Computed values

the reaction cyclo[C(CC)CHCHC(CO)CHCH]* → cyclo[C(CC)CHCHCCHCH]* + CO* on Ru(10-11); harmonic transition-state theory on RPBE//rev-vdW-DF2; log10 of the forward rate coefficient in s⁻¹ at 200 °C: 9.0; log10 of the forward rate coefficient in s⁻¹ at 300 °C: 10.1; log10 of the forward rate coefficient in s⁻¹ at 400 °C: 10.8; log10 of the reverse rate constant in s⁻¹ at 300 °C, per site at unit coverages: 6.1
reaction Al(acac)(CH3)2* → Al(CH3)2* + acac* on Mo(321), acac: acetylacetonate; harmonic transition-state theory on r2SCAN+rVV10//rev-vdW-DF2 (remark: the same calculation in rev-vdW-DF2 missed its lab check on barriers; the barrier may be far too high, as the path may not begin at the reactant's lowest pose); log10 of the forward rate coefficient in s⁻¹ at 200 °C: 2.9; log10 of the forward rate coefficient in s⁻¹ at 300 °C: 4.8; log10 of the forward rate coefficient in s⁻¹ at 400 °C: 6.1; log10 of the reverse rate constant in s⁻¹ at 300 °C, per site at unit coverages: 3.5; log10 of the reactive sticking coefficient at 300 °C: 0.0